Computed values

rev-vdW-DF2 predicts that NH-precovered Mo(110) (10.7 NH per nm²) with adsorbed MoO2I2 (A = 1.12 nm²) (remark: this method missed its lab check on clean surfaces; the layer rearranges into a higher form than its reference, and a lower one may exist; it may split as it lands) has a change in adsorption energy from the clean surface (positive if weaker) of 3.28 eV.

rev-vdW-DF2 gives Al(CH3)3 on Ru(0001) with 5.9 preadsorbed Cl atoms per nm² (A = 1.02 nm²) (remark: this method missed its lab check on clean surfaces; an adsorbed state may be short-lived) a change in adsorption energy from the clean surface (positive if weaker) of 0.64 eV.

RPBE//rev-vdW-DF2 predicts that SiH2I adsorbed on Si-terminated CoSi2(111) precovered with 2.7 Me-amd per nm² (1.49 nm² cell, Me-amd: N,N'-dimethylacetamidinate) (remark: the same calculation in rev-vdW-DF2 missed its lab check on clean surfaces; an adsorbed state may be short-lived; the layer has a lower arrangement that the search missed; the clean surface's cell may differ in width) has a change in adsorption energy from the clean surface (positive if weaker) of 0.39 eV.

rev-vdW-DF2 predicts that CoH(PF3)4 adsorbed on the mixed cobalt/silicon-terminated (100) face of CoSi already carrying 20.5 cobalt adatoms per square nanometer (A = 1.56 nm²) (remark: this method missed its lab check on clean surfaces; it may split as it lands; it binds differently on the clean surface) has a change in adsorption energy from the clean surface (positive if weaker) of -0.08 eV.

r2SCAN+rVV10//rev-vdW-DF2 gives CH2OH adsorbed on the Rh(111) surface with 1.9 preadsorbed Cp ligands per nm² (A = 1.57 nm²) (remark: the same calculation in rev-vdW-DF2 missed its lab check on clean surfaces; the slab's lower magnetic state isn't used; the clean surface's cell may differ in width) a change in adsorption energy from the clean surface (positive if weaker) of 0.14 eV.

r2SCAN+rVV10//rev-vdW-DF2 gives CH2OH adsorbed on Ir(211) precovered with 9.1 CO per nm² (1.09 nm² cell) (remark: the same calculation in rev-vdW-DF2 missed its lab check on clean surfaces; the layer rearranges into a higher form than its reference, and a lower one may exist; an adsorbed state may be short-lived) a change in adsorption energy from the clean surface (positive if weaker) of 1.03 eV.

optB88-vdW//rev-vdW-DF2 predicts that SiH4 adsorbate on tetragonal MoSi2(112) (Si termination) precovered with (CH3)3CN at 2.4 nm⁻² (A = 1.65 nm²) (remark: the same calculation in rev-vdW-DF2 missed its lab check on clean surfaces; the clean surface's cell may differ in width) has a change in adsorption energy from the clean surface (positive if weaker) of -0.08 eV.

optB88-vdW//rev-vdW-DF2 predicts that SiH3Cl adsorbed on the Si-terminated TaSi2(10-12) surface precovered with 11.8 Si atoms/nm² (A = 1.53 nm²) (remark: the same calculation in rev-vdW-DF2 missed its lab check on clean surfaces; it may split as it lands; it binds differently on the clean surface) has a change in adsorption energy from the clean surface (positive if weaker) of 0.31 eV.